DFT results

MeOH adsorbed on α-cristobalite SiO2(101) with 4.9 single silanols per nm², associative (non-dissociative) adsorption at 0.61 nm⁻² | rev-vdW-DF2//r2SCAN+rVV10 (remark: the same calculation in r2SCAN+rVV10 missed its lab check) | adsorption energy (negative if bound): -0.78 eV
SiMe3(NHSiMe3) adsorbed on hydroxylated α-Al2O3(0001), with 15.3 bridging OH per nm², associative (non-dissociative) adsorption at 0.73 nm⁻² | ωB97M-V//r2SCAN+rVV10 (remark: not checked against measurements) | adsorption energy (negative if bound): -0.86 eV
GaMe3 adsorbed on Si(111), with one H on each top Si atom, associative (non-dissociative) adsorption at 0.87 nm⁻² | ωB97M-V//r2SCAN+rVV10 (remark: not checked against measurements) | adsorption energy (negative if bound): -0.40 eV
SiMe3(NMe2) adsorbed on fluorinated monoclinic HfO2(-111), with 18.3 F per nm², associative (non-dissociative) adsorption at 0.76 nm⁻² | RPA@PBEsol//r2SCAN+rVV10 (remark: not checked against measurements; the surface is metastable, as it has a lower form; a bond of the surface opens) | adsorption energy (negative if bound): -1.18 eV